| Crystal | Space group | Method | Calculated band gap [eV] |
|---|---|---|---|
| monoclinic RbAgAu$_{2}$S$_{2}$ | C2/m | r2SCAN+rVV10 | 1.66 |
| Cs3ThU2O9 | P3m1 | HSE | 3.00 |
| orthorhombic KCuPdO$_{2}$ | Imma | HSE | 2.70 |
| rhombohedral RaGa$_{2}$Sb$_{2}$O$_{7}$ | R32 | HSE | 4.43 |